Simulation summary

compound	case	method	remark	result
PtSSe (S-Pt-Se from the bottom) on SnS<sub>2</sub> bilayer in AbC AbC stacking	stacking order: bottom → top, anions: uppercase, in-plane lattices: strained to match	rev-vdW-DF2 with spin-orbit coupling	not checked against measurements	valence band maximum with respect to the top-side vacuum level, at 0.31 of the Γ→K distance -5.426 eV; fraction of the VBM probability density in layer 1 from the bottom 15 %; fraction of the VBM probability density in layer 2 from the bottom 85 %; E<sub>CBM</sub>(M) − E<sub>vac</sub> (top side) -4.824 eV; layer 1 character of the conduction-band minimum (bottom layer = 1) 91 %; layer 2 character of the conduction-band minimum (bottom layer = 1) 9 %
Si	Si<sub>i</sub>, spin magnetic moments of 1 and 0 μB in charge states +1 and 0, respectively, metastable in charge state 0	DD-r²SCAN	one charge is never the lowest (negative U)	transition level ε(0/1+) measured from the VBM 0.69 eV; transition level ε(0/1+) measured down from the CBM 0.46 eV